First-principles data

ordered In0.2Ga0.8Sb (R3m), +2% equibiaxial strain in (0001)
functional: DFT (PBEsol)
ΔE vs. the undeformed cell: 7.017 meV per atom
half-trace of the in-plane stress tensor (compression negative): 1.905 GPa

wurtzite LiF (P63mc), -2% biaxial strain in the (0001) plane
functional: WC
ΔE vs. the undeformed cell: 2.105 meV per atom
half-trace of the in-plane stress tensor (compression negative): -1.710 GPa

Cd2 Se1 Te2 Zn1 (Imm2), +1% equibiaxial strain in (100)
functional: Stillinger-Weber (force field)
ΔE vs. the undeformed cell: 1.593 meV per atom
half-trace of the in-plane stress tensor (compression negative): 0.847 GPa

Au3 Ni3 Sn2 (Pm), -0.5% equibiaxial strain in (001)
functional: DFT (PBEsol)
ΔE vs. the undeformed cell: 0.152 meV per atom
half-trace of the in-plane stress tensor (compression negative): -0.296 GPa

MgZn2O3 (P63mc), +2.4% uniaxial strain along [1-100], other dimensions held
functional: PET-OMAD-S (machine-learned potential)
ΔE vs. the undeformed cell: 4.126 meV per atom
uniaxial stress (+ tensile, − compressive): 4.647 GPa

Ge1 N2 O1 Si1 (P2_1), (100)-plane biaxial strain: +1.5%, cell clamped out of plane
functional: r2SCAN meta-GGA
ΔE vs. the undeformed cell: 4.914 meV per atom
half-trace of the in-plane stress tensor (compression negative): 4.126 GPa

Mo1 Re1 S2 Se2, ultrathin sheet, in-plane uniaxial ε = +4.5%, ⊥ shortest lattice translation, other dimensions kept constant
functional: PET-MAD-S 1.6 (machine-learned potential)
ΔE vs. the undeformed cell: 14.63 meV per atom
uniaxial membrane stress (negative in compression): 3.366 N/m

ordered GaAs0.6Sb0.4 (R3m), +0.5% equibiaxial strain in (0001)
functional: SevenNet-0 (machine-learned potential)
ΔE vs. the undeformed cell: 0.343 meV per atom
half-trace of the in-plane stress tensor (compression negative): 0.409 GPa

Hf1 N3 Nb1 Zr1 (I4mm), -1% equibiaxial strain in (110)
functional: DFT (PBEsol)
ΔE vs. the undeformed cell: 5.217 meV per atom
half-trace of the in-plane stress tensor (compression negative): -7.433 GPa

As3 Bi7 (Cm), (010)-plane biaxial strain: -3%, cell clamped out of plane
functional: DFT (PBE)
ΔE vs. the undeformed cell: 16.25 meV per atom
half-trace of the in-plane stress tensor (compression negative): -2.591 GPa

Cs2Au2Br5Cl (Fmm2), +3% biaxial strain in the (001) plane
functional: DFT (PBE)
ΔE vs. the undeformed cell: 3.469 meV per atom
half-trace of the in-plane stress tensor (compression negative): 0.508 GPa

Ga1 In1 O3 (Cm), uniaxial [001] strain of +3%, laterally clamped
functional: DFT-LDA
ΔE vs. the undeformed cell: 8.790 meV per atom
uniaxial stress (+ tensile, − compressive): 7.552 GPa